Calculated properties

formula; case; method; remark; ΔE_ZPE‡ (forward, H) [eV]; ΔE_ZPE‡ (forward, D) [eV]; zero-point shift of the backward barrier, protium [eV]; ΔE_ZPE,rev (D) [eV]; ZPE correction to the reaction energy (H) [eV]; ZPE correction to ΔE_rxn with D in place of H [eV]
an O vacancy near the interface of SiO2 on the polar faces of GaN; 3.0 Å into the amorphous SiO2 from interface 1, the Ga face, (0001), of GaN against SiO2, total charge 0, reaction: Si-Si + H2 → Si-H + H-Si; r²SCAN; "one path at one site in one model; may include a change elsewhere in the stack; only H's modes are counted; not checked against measurements"; 0.043; 0.030; -0.101; -0.071; 0.143; 0.101